compound, space group, case, theory, remark, result
gaseous MoO(OEt), -, name: ethoxooxomolybdenum, PBE0-D3(BJ)//ωB97X-D3(BJ), not checked against measurements, vertical ionization energy 7.74 eV; adiabatic ionization energy 7.60 eV; E(neutral) − E(anion) with both at the neutral equilibrium geometry 0.72 eV; adiabatic electron affinity 0.79 eV; anion vertical detachment energy 0.81 eV
InGaZnO4 (indium gallium zinc oxide), "P2/m, No. 10", "F_i–Al_Ga complex, row-ordered Ga/Zn, q = 0, S = 1/2, approximately C1 symmetry", r2SCAN on HSE06 geometries, -, total aluminum spin population 0.00 electrons; total fluorine spin population 0.05 electrons; total gallium spin population -0.01 electrons; total indium spin population 0.00 electrons; total oxygen spin population 0.94 electrons; total zinc spin population 0.02 electrons
gas-phase dipolar dissociation e⁻ + ZrF4(OH2) → ZrF4⁻ + H2O⁺ + e⁻, -, -, ωB97M-V//ωB97X-D3(BJ), not checked against measurements, thermodynamic energy threshold E_thr at 0 K 12.63 eV
atomic Al adsorbed on Al/Sc-terminated Al3Sc(111) precovered with 9.5 C per nm², -, A = 1.16 nm², optB88-vdW//rev-vdW-DF2, the same calculation in rev-vdW-DF2 missed its lab check on clean surfaces; the surface itself rearranges; the layer rearranges into a lower form than its reference; may include a further rebuilding of the surface, E_f vs. bulk Al 0.07 eV; ΔΔE_ads vs. clean surface (positive = weaker binding) 0.09 eV
"a free-standing (10-10) film of 12 cation layers cut from α (corundum, R-3c) Al2O3", -, "indexed on a 4.8 × 4.8 × 13.0 Å cell, with 2 H2O taken up on each face per 62 Å² cell", PBEsol on r2SCAN+rVV10 geometries, not checked against measurements; sensitive to the arrangement of H, vacuum-level difference ΔE_vac between the two sides (absolute value) 0.00 eV
the gas-phase reaction RhO2 → RhO + O, -, -, PBE0-D3(BJ), not checked against measurements, ΔrH(298 K) 381.8 kJ/mol; entropy change on reaction at a temperature of 298 K and a pressure of 1 bar 131 J/(mol K)
interstitial H in amorphous In-Ga-Zn oxide (In:Ga:Zn = 3:2:1), -, 174-atom sample no. 5, HSE06 (relaxed in HSE06), a learned potential made the glass; not checked against measurements; the RPA puts such levels lower in energy, "Ec − E(+1/-1) between the ground-state sites of the two charge states (q = -1: hydride only) -0.92 eV; (+1/-1) charge transition level below the conduction band minimum, between the most stable site of each charge state -0.48 eV"
H/AlN(0001), -, "reaction GaCl3(g) + H* → GaCl2* + HCl(g) (exchange with a surface group; the molecule's Cl atom bonds to the surface group's H atom, and the rest of the molecule stays on the surface) at a surface Al atom, H on 3 of every 4 surface atoms, 1.00 nm² slab cell", transition-state theory on rev-vdW-DF2//r2SCAN+rVV10, not checked against measurements, "log₁₀ of the rate of crossing the barrier from the gas, per free site, in s⁻¹, at p = 1 Torr and T = 1100 °C 3.1; log₁₀ of the rate of crossing the barrier from the gas, per free site, in s⁻¹, at p = 1 Torr and T = 1350 °C 3.0; log₁₀ of the rate of crossing the barrier from the gas, per free site, in s⁻¹, at p = 1 Torr and T = 1600 °C 3.0; lg(k/s⁻¹), adsorbed state → TS, at 1100 °C 8.0; lg(k/s⁻¹), adsorbed state → TS, at 1350 °C 8.8; lg(k/s⁻¹), adsorbed state → TS, at 1600 °C 9.4"
amorphous In-Ga oxide (In:Ga = 3:1), -, "Ga atom (neighbours O at 1.81, 1.85 and 1.86 Å; H at 1.64 Å; nearest metal In at 3.07 Å; 1.63 Å from the defect) at an O vacancy holding one H (charge -1; as H on metal; the missing O was bonded to 3 In and 1 Ga; nearest metals Ga at 1.6 Å, In at 2.3 Å, In at 2.6 Å, In at 3.0 Å and In at 3.6 Å)", LAK on r2SCAN geometries, "such values missed their lab check; a learned potential made the glass; it may ionize in a larger cell; metals trap two of the electrons, and in HSE06 such forms are almost never as stable as charge +1", ⁷¹Ga quadrupolar coupling constant C_Q -10.7 MHz; asymmetry parameter of the nuclear quadrupole interaction 0.65
aqueous [Ru(CH3N5)(OH)(H2O)4]²⁺, -, "octahedral, doublet, ligand bound by 1 ring N, protonated at ring N; ligand, in any protonation state: 5-aminotetrazolate", ωB97M-V/SMD//B3LYP-D4 with no outer waters, -, IAO-derived charge on the ruthenium atom 1.31 e; intrinsic atomic orbital charge on the 5-aminotetrazolate ligand 0.34 e; hydroxide ligand IAO charge -0.44 e; IAO group charge averaged over the water ligands 0.20 e; most positive IAO partial charge among the hydrogen atoms 0.448 e; Nα − Nβ on Ru 0.83
WO3 (tungstic oxide), "P21/c, No. 14", "Ga_W, under the most favourable growth conditions for the dopant, Δμ_Ga = -3.57 eV and Δμ_W = -5.96 eV relative to the elemental phases", r2SCAN with HSE06 band edges, not checked against measurements, defect formation energy at the valence band maximum (q = +2) 1.84 eV; defect formation energy at the valence band maximum (q = +1) 3.15 eV; defect formation energy at the valence band maximum (q = 0) 4.55 eV; defect formation energy at the valence band maximum (q = -3) 8.89 eV
Ag solute at the Σ13 (510)/[001] symmetrical tilt grain boundary of fcc Cu, -, Γ = 1/0.98 atoms/nm², GGA-PBEsol, only its sign in r2SCAN was checked against measurements, "ΔW_sep per solute atom (Rice-Wang), as-cleaved solute site, negative for embrittlement 0.20 eV"
wurtzite polymorph of ZnO with Se substituting for 2.08 of every 100 anions, -, "σ = 0, Zn48O47Se supercell", r2SCAN+rVV10, not checked against measurements, "thickness-extensional coupling factor squared, k_t² 8.4 %"
a 6-atom Sn cluster on W(110), -, unreacted with the surface, GGA-PBEsol, "the same calculation in r2SCAN+rVV10 missed its lab check; a larger cell may hold a lower, longer shape", energy of the heaped or upright form less the flat-lying form 1.34 eV
gaseous WCl5(SMe)⁺, -, "doublet, rearranged, cation of: pentachloro(methanethiolato)tungsten", ωB97X-D3(BJ), -, shortest tungsten–chlorine distance 2.180 Å; W-S internuclear distance 2.546 Å
amorphous In-Ga-Zn-O (In:Ga:Zn = 5:1:3), -, "In atom (bonded to 5 O at 2.07 to 2.17 Å), no defects, quench #1", LAK on r2SCAN geometries, "such values missed their lab check, which had only other elements; a learned potential made the glass", ¹¹⁵In quadrupole coupling C_Q (eQV_zz/h) 218 MHz